First-principles data

When K2PtTe2 (space group Immm) is calculated with evGW0 from r2SCAN, the least direct gap by evGW0 is 2.68 eV.